Calculated properties

- the Σ9 (114)[1-10] symmetric tilt grain boundary in bcc Mo, pulled along its normal at 0 K with the lateral lattice held, 36-site bicrystal 4.5 Å across at its narrowest with boundaries 14 Å apart, 450 eV cutoff, strain counted from the clean bicrystal's length, tension positive: r2SCAN meta-GGA (remark: not fully relaxed) normal stress (at 12.75% strain) 15.8 GPa, normal stress (at 13.5% strain) 19.1 GPa, normal stress (at 15% strain) 14.6 GPa